Computed values

1. antiferrodistortive strontium titanate, Ag substituting for Ti (Ag_{Ti}), charge -1, spin 1, about C1 symmetry, nucleus: Ti with 6 O at 1.88 to 2.05 Å, 3.93 Å from the atom with the most spin, mean of 2 alike: DD-PBE0 on HSE06 geometries (remark: not checked against measurements; some of the distortion may be the host's own) ⁴⁷Ti quadrupolar coupling constant -21.5 MHz
2. 4H-silicon carbide, P substituting for C complexed with Ti substituting for Si (P_{C}–Ti_{Si}), 4H polytype, charge 0, spin 1/2, on the quasi-cubic site of C and the quasi-cubic site of Si, about Cs symmetry, nucleus: Ti with 4 C at 1.97 to 2.40 Å, 1 P at 2.36 Å and 1 Si at 2.63 Å, part of the defect and with the most spin: HSE06 hybrid DFT (remark: not checked against measurements; not fully relaxed) ⁴⁷Ti quadrupolar coupling constant -21.7 MHz, EFG asymmetry parameter η 0.83
3. anatase TiO2 (I41/amd), vanadium (V, which isn't a vacancy) on Ti's site, charge +2, spin 1/2, about C1 symmetry, nucleus: Ti with 6 O at 1.84 to 2.07 Å, 2.07 Å from the atom with the most spin: PBEsol on HSE06 geometries (remark: not checked against measurements; a lower, rearranged state exists) ⁴⁷Ti quadrupolar coupling constant 19.2 MHz